formula & case & theory & remark & result \\
\hline
otherwise passivated Si(110):H surface & reaction SnH3* + H* → SnH2* + H2(g) (elimination from an adsorbed fragment; the group's H leaves with the other site's H) at two bonded surface atoms (Ge-SnH3 and Ge-H), cell area 1.25 nm² & r2SCAN+rVV10 & not checked against measurements; the path's product lies well above the lowest & reverse barrier (from the adsorbed products) 0.19 eV \\
a-SiO₂ (1.4 free OH nm⁻²) & etch step (*O)SiF3 + HF(g) + NH3(g) → *OH + NH3(g) + SiF4(g) (HF breaking the last Si-O back bond, with NH3 as the proton's relay; once the site has reacted with 2 HF), at the Si atom initially coordinated to three F at 1.56, 1.57 and 1.58 Å and one O at 1.59 Å, breaking the 1.59 Å bond, 1.45 nm² supercell & HSE06-D3(BJ)//r2SCAN+rVV10 with a ωB97M-V cluster correction & r2SCAN+rVV10 missed its lab check on barriers; a barrierless path may exist; a higher saddle may lie on the way; one patch of a glass that a learned potential made; one site of one small amorphous model; the saddle covers only a later part of the step; the saddle covers only part of the step; the surface is metastable, as it has a lower form & reverse barrier (from the adsorbed products) 0.12 eV \\
C dangling bond on a C adatom above a second-layer C, back-bonded to three Si, near the interface of nitrided SiO₂ with the polar (0001) and (000-1) faces of 4H-SiC & 0.5 Å into the amorphous SiO2 from interface 1, the Si face, (0001), of 4H-SiC against nitrided SiO2, total charge +1, reaction: C-H → bare C + H in a nearby bond & HSE06 & one path at one site in one model; a route with other bond changes is lower; the bonds that change differ from those named; an end point may not be fully relaxed; more than one step, with one saddle converged; the path dips below its end; this method missed its lab check & reverse barrier 0.47 eV \\
clean GaAs(001)-c(4×4)β & reaction AsH2C(CH3)3(g) → AsHC(CH3)3* + H* (dissociative adsorption) at the two atoms of one dimer (bare As and bare As), the dimer is the middle one of its block, 1.28 nm² cell & HSE06-D3(BJ)//r2SCAN+rVV10 & r2SCAN+rVV10 missed its lab check on barriers; other bonds change too & reverse barrier 0.88 eV \\
H-terminated Ge(001)-(2×1) except at the reaction site & reaction SiH2Cl* + H* → SiH2* + HCl(g) (elimination from an adsorbed fragment; the group's Cl leaves with the other site's H) at the two atoms of one dimer (Ge-SiH2Cl and Ge-H), 2.56 nm² supercell & RPBE//r2SCAN+rVV10 & not checked against measurements; a lower path may exist; the path's product lies well above the lowest & reverse barrier (from the adsorbed products) 0.18 eV \\
(0001) surface of β-Si₃N₄ terminated by Cl (6.0 nm⁻²) and NH (6.0 nm⁻²) & etch step (*N)2SiCl2 + HF(g) → (*N)SiCl2F + *NH (HF breaking the Si-N back bond; once the site has reacted with 1 HCl; the site also has a dative bond to *NH2), cell area 1.50 nm² & rev-vdW-DF2//r2SCAN+rVV10 & r2SCAN+rVV10 missed its lab check on barriers; a barrierless path may exist; includes the relief of any strain from the step before; other bonds change too & reverse barrier 2.24 eV \\
a Si dangling bond (backed by three O) near the interface of SiO2 on Si(001) (model 2) & 2.6 Å into the amorphous SiO2 from interface 1, total charge 0, reaction: Si• + NH3 → Si-NH2 + H & r²SCAN & one path at one site in one model; the bonds that change differ from those named; the released atom ends up bonded, not free; only one step of a longer route, starting from an intermediate; not checked against measurements & reverse barrier 0.90 eV \\
Si₂Ge-back-bonded Ge dangling bond near the interface of SiO₂ with strain-free Si₀.₂₅Ge₀.₇₅(001) & 1.4 Å into the Si0.25Ge0.75 from interface 1, total charge +1, reaction: Ge-H → bare Ge + H in a nearby bond & HISS & one path at one site in one model; the same calculation in HSE06 missed its lab check & reverse barrier 0.71 eV \\